First-principles data

Task: estimate the DFT (PBEsol) result for Al3As2Sb [P3m1] (-1.5% uniaxial strain along [0001]).
Answer: avg. transverse strain ε$_T$ 0.342 %

Task: estimate the SevenNet-l3i5+D3(BJ) (machine-learned potential) result for octalithium stannate [R-3].
Answer: E$_{form}$ -2.0 eV per atom

Q: What does LAK give for NiPdGe$_2$ [Pmn2$_1$]?
A: The average volume per atom is 16 A^3/atom.

Q: What does Stillinger-Weber (force field) give for Cd4Zn4Te7Se [P3m1] (remark: without LO-TO splitting)?
A: The ω$_{max}$(Γ) is 286 1/cm.

Task: estimate the PET-MAD-S 1.6 (machine-learned potential) result for Ga$_2$InNSb$_2$ [I-4m2].
Answer: lowest zone-centre optic mode frequency (negative when imaginary) 15.55 1/cm

Q: What does PBE0 give for HgMgSe2 [P3m1]?
A: The calculated E$_g$ is 1.2 eV.

Q: What does DFT (PBE) give for SrNi2As2 [I4/mmm] (on the lattice of SrCr2As2)?
A: The mean distance to the closest neighbouring atom is 2.581 Å and the mean bond length between the Ni site and its 8 nearest neighbours is 2.579 Å.

Task: estimate the DFT (PBEsol) result for alpha-quartz SiO2 [P3221] (+1% biaxial strain in the (0001) plane).
Answer: elastic strain energy 0.496 meV per atom and average in-plane normal stress (+ tensile, − compressive) 0.731 GPa